The neutral V_{N} defect in triclinic ZnB₆N₆ (space group P1̄, No. 2) was studied in r²SCAN, where its change in net magnetic moment per vacancy equals 0.50 Bohr magnetons.
The neutral Vac_{Mo} defect in triclinic KV₂Mo₂O₈(AsO₄) (space group P1̄, No. 2) was studied in r2SCAN+rVV10, where its change in net magnetic moment per vacancy equals 0.01 Bohr magnetons.
Within r2SCAN+rVV10, the neutral V_{O} defect in tetragonal Ba₃CoO₅ (space group P4/ncc, No. 130) is found to have a change in net magnetic moment per vacancy of 0.01 Bohr magnetons.
The neutral V_{Ni} defect in tetragonal MgNi₂O₃ (space group P4/mmm, No. 123) was studied in r2SCAN+U, where its change in net magnetic moment per vacancy equals 0.00 Bohr magnetons.
The neutral V_{S} defect in orthorhombic BaLaCuThS₅ (space group Fmmm, No. 69) was studied in r²SCAN, where its change in net magnetic moment per vacancy equals 0.00 Bohr magnetons.
A neutral Mn vacancy in τ-MnAl (space group P4/mmm) was studied in r²SCAN, where its change in net magnetic moment per vacancy equals 3.35 Bohr magnetons.
Within r²SCAN, the neutral V_{N} defect in tetragonal Ni₁₃Pd₄PtIn₆N₄ (space group P4/mmm, No. 123) is found to have a change in net magnetic moment per vacancy of 0.00 Bohr magnetons.
A neutral W vacancy in CaY4W2O12 (space group C2/m) was studied in r²SCAN, where its change in net magnetic moment per vacancy equals 0.00 Bohr magnetons.
Within r2SCAN+rVV10, the neutral V_{Se} defect in rhombohedral Ca₅TeSe₄ (space group R3̄m, No. 166) is found to have a change in net magnetic moment per vacancy of 0.00 Bohr magnetons.
Within r2SCAN+U, the neutral V_{O} defect in tetragonal K₂Li₃MnO₄ (space group I4₁/acd, No. 142) is found to have a change in net magnetic moment per vacancy of 0.00 Bohr magnetons.
A neutral O vacancy in Li2MgHfO4 (space group P-4m2) was studied in r²SCAN, where its change in net magnetic moment per vacancy equals 0.00 Bohr magnetons.
Within r²SCAN, the neutral V_{La} defect in tetragonal LaPt₂Si₂ (space group P4/nmm, No. 129) is found to have a change in net magnetic moment per vacancy of 0.00 Bohr magnetons.
Within r²SCAN, the neutral V_{O} defect in monoclinic Zn₂As₂O₇ (space group P2₁/c, No. 14) is found to have a change in net magnetic moment per vacancy of 0.00 Bohr magnetons.
Within r²SCAN, the neutral V_{Cu} defect in orthorhombic Rb₃Y₄Cu₆O₄I₁₃ (space group Pmma, No. 51) is found to have a change in net magnetic moment per vacancy of 0.97 Bohr magnetons.
Within r²SCAN, a neutral Se vacancy in BaCa11Si4Se10 (space group P21/m) is found to have a change in net magnetic moment per vacancy of 0.88 Bohr magnetons.
Within r²SCAN, the neutral V_{S} defect in orthorhombic K₃WS₄ (space group Pnma, No. 62) is found to have a change in net magnetic moment per vacancy of 0.11 Bohr magnetons.
Within r2SCAN+rVV10, a neutral Se vacancy in Ra3Ge2Si2Se (space group I4cm) is found to have a change in net magnetic moment per vacancy of 0.00 Bohr magnetons.
Within r²SCAN, the neutral V_{Cd} defect in monoclinic Cd₃Zn₇Al₄Se₁₅ (space group Cm, No. 8) is found to have a change in net magnetic moment per vacancy of 0.00 Bohr magnetons.
Within r2SCAN+rVV10, a neutral Te vacancy in K7Hg4TlTe4 (space group P-43m) is found to have a change in net magnetic moment per vacancy of 0.00 Bohr magnetons.
A neutral S vacancy in RuIrSbTeS2 (space group P21) was studied in r2SCAN+rVV10, where its change in net magnetic moment per vacancy equals 0.00 Bohr magnetons.
Within r²SCAN, the neutral V_{O} defect in tetragonal SrLa₂Al₃O₉ (space group P4/mmm, No. 123) is found to have a change in net magnetic moment per vacancy of -2.24 Bohr magnetons.
The neutral V_{I} defect in trigonal CoSc₂SbI₂ (space group P3m1, No. 156) was studied in r2SCAN+rVV10, where its change in net magnetic moment per vacancy equals 1 Bohr magnetons.
Within r²SCAN, the neutral V_{N} defect in orthorhombic HfTaN₃ (space group Ibca, No. 73) is found to have a change in net magnetic moment per vacancy of 0.00 Bohr magnetons.
Within r²SCAN, the neutral V_{S} defect in hexagonal Ca₃Ga₂As₂S₂ (space group P6₃/mmc, No. 194) is found to have a change in net magnetic moment per vacancy of 0.00 Bohr magnetons.